Simulation summary

Crystal & System & Functional & Remark & Result \\
\hline
Hf adatom on free-standing single-layer 1H-MoS$_2$ with a 21.8° tilt boundary of 5- and 7-fold rings containing S-S bonds & as adsorbed, periodic sheet model with 120 atoms & HSE06+rVV10 on r²SCAN+rVV10 geometries & the cell has a second, opposite boundary & HOMO energy referenced to vacuum at the atom-bearing face -5.82 eV; lowest unoccupied eigenvalue aligned to the electrostatic vacuum potential on the atom's side -5.42 eV \\
single K atom on S-deficient freestanding monolayer 1T-ZrS$_2$, one S atom removed from the top surface & - & rev-vdW-DF2 on r²SCAN+rVV10 geometries & the same calculation in r2SCAN+rVV10 missed its lab check & binding energy at the most stable site, relative to the free atom (positive = bound) 2.68 eV; saddle-point energy for passing through, measured from the free-atom limit 1.18 eV; energy of the most strongly bound site measured from the adatom state on the pristine sheet 0.15 eV; relative energy of the pass-through transition state (zero: adatom on pristine sheet) 4.01 eV \\